PBEsol ΔSCF on r2SCAN+rVV10 geometries gives a C atom (in C5H8O2; bonded to O and 3 C; C-O 1.40 Å, C-C 1.50 to 1.52 Å) of reacted acetylacetone (enol) (turned into C6H11O2 (with CH3 from the slab, on Si)) on non-crystalline SiO₂ carrying 4.1 Si-CH₃ terminations per nm² of surface (coverage 0.69 per nm²) (remark: not checked against measurements; one small patch, and a learned potential made the glass; other products may be lower) a core-level C 1s binding-energy shift (relative to C bonded to O and 2 C in gaseous Hacac, 1.25, 1.43 and 1.50 Å from its heavy neighbours) of -1.73 eV.

PBEsol ΔSCF on r2SCAN+rVV10 geometries gives a C atom (bonded to 3 H and Si; C-Si 1.89 Å) of intact adsorbed SiMe3(NEt2) on Ru(0001)-(2×2) with 0.25 ML of O in hcp sites (coverage 0.99 per nm²) (remark: not checked against measurements) a core-level C 1s binding-energy shift (relative to C bonded to 3 H and Si in gaseous SiMe3(NEt2), after adding the adsorbate-free surface's work function) of -0.81 eV.

PBEsol ΔSCF on r2SCAN+rVV10 geometries predicts that a C atom (in C5H7O2; bonded to H and 2 C) of reacted acetylacetone (enol) (split into C5H7O2 (on Hf) and H (on N)) on HfO₂(001) (monoclinic, aminated, 3.8 bridging NH₂ + 3.8 bridging OH per nm²) (coverage 0.95 per nm²) (remark: not checked against measurements; the surface is metastable, as it has a lower form; other products may be lower) has a core-level C 1s binding-energy shift (relative to C bonded to H and 2 C in gaseous Hacac) of -0.90 eV.